Simulation summary

We ran r2SCAN on N on O's site in beta-Ga2O3 (C2/m) (charge 0, at a 3-fold site of O, Cs symmetry) and found that its mean distance from N to 3 Ga neighbours (for the defect's N) is 1.904 Å and its net spin moment is 1 μB.